DFT results

* cubic Laves phase YCo₂ in No. 227, -0.8% isotropic strain within the (111) plane: DFT-PBEsol net magnetic moment μ 0.53 Bohr magnetons per atom [expt.: unstrained YCo2 (amorphous): saturation moment per atom 1.07 μB (per Co atom, extrapolated to 0 K)]
* CuPbF₆ in No. 147: DFT (LDA) net magnetic moment μ 0.05 Bohr magnetons per atom
* MnCo2Tl3 in P4/mmm: rVV10 net magnetic moment μ 0.88 Bohr magnetons per atom
* VMo2TaO8 in P3m1: rev-vdW-DF2 net magnetic moment μ 0.09 Bohr magnetons per atom
* CdMnSe2 in Cm, +1.6% biaxial strain in the (001) plane: DFT (LDA) net magnetic moment μ 0.00 Bohr magnetons per atom
* Mn₈CoNi₃Al₄ in No. 215, uniaxially strained by +1.6% along [110]: SOGGA (remark: doubtful) net magnetic moment μ 0.40 Bohr magnetons per atom
* Ta₂Ru₇Co in No. 156: DFT-PBEsol net magnetic moment μ 0.08 Bohr magnetons per atom
* V₂TaNbO₈ in No. 30, under an applied pressure of 12 GPa: DFT-r2SCAN net magnetic moment μ 0.33 Bohr magnetons per atom
* MnNi6Ga in P4/mmm, -0.8% uniaxial strain along [001]: DFT-PBEsol net magnetic moment μ 0.63 Bohr magnetons per atom
* Ti₆Al₂C in No. 225: DFT-PBEsol net magnetic moment μ 0.21 Bohr magnetons per atom
* Co3Au3Sn2 in Pm, +1% uniaxial strain along [010]: HSE12s net magnetic moment μ 0.00 Bohr magnetons per atom
* VPt₇ in No. 225, under an applied pressure of 8 GPa: DFT-r2SCAN (remark: doubtful) net magnetic moment μ 0.22 Bohr magnetons per atom
* Co₃Pt₅ in No. 25, at the lattice parameters of Co₃Ni₅: DFT-HSE06 net magnetic moment μ 0.95 Bohr magnetons per atom
* BaFeS₂O₈ in No. 164, uniaxially strained by +0.75% along [0001]: r²SCAN0 net magnetic moment μ 0.33 Bohr magnetons per atom
* Fe5Ge in P-3m1, -0.5% biaxial strain in the (11-20) plane: DFT-PBEsol net magnetic moment μ 1.64 Bohr magnetons per atom
* SrFe₂Se₆ in No. 162: rev-vdW-DF2 net magnetic moment μ 0.17 Bohr magnetons per atom
* NpSb₂ in No. 64: DFT-PBEsol net magnetic moment μ 1.24 Bohr magnetons per atom
* EuLiP in No. 194: DFT-r2SCAN net magnetic moment μ 2.33 Bohr magnetons per atom
* CoNi4Cu2 in C2/m: DFT-r2SCAN net magnetic moment μ 0.62 Bohr magnetons per atom
* Ba₂MnO₃ in No. 164, under an applied pressure of 4 GPa: DFT-r2SCAN net magnetic moment μ 0.83 Bohr magnetons per atom
* Hf₂CrMn in No. 225, uniaxially strained by -2% along [111]: DFT-HSE06 net magnetic moment μ 0.73 Bohr magnetons per atom
* CsTmS₂ in No. 166, +1% isotropic strain within the (0001) plane: r²SCANh net magnetic moment μ 0.50 Bohr magnetons per atom
* ScMn₃S₄ in No. 166: WC net magnetic moment μ 0.00 Bohr magnetons per atom
* Sr2CrSbO6 in C2/m, spins up-up-down: DFT-HSE06 net magnetic moment μ 0.10 Bohr magnetons per atom